Computed values

crystal  space group  case  functional  result
orthorhombic Cu3Ge  -  +1.5% biaxial strain in the (001) plane  PBEsol  softest optical mode frequency at q = 0 (negative if unstable) 101.8 cm^-1
PbGe2  #164  -  r2SCAN  softest optical mode frequency at q = 0 (negative if unstable) 28.79 cm^-1
CdZn2In2O6  #160  at 10 GPa  r2SCAN  softest optical mode frequency at q = 0 (negative if unstable) 30.73 cm^-1
BaSr2Zn3O6  #5  at 6 GPa  PBEsol  softest optical mode frequency at q = 0 (negative if unstable) 49.43 cm^-1; ε_∞ (isotropic average) 4.116; zero-frequency electronic refractive index (directional average) 2.029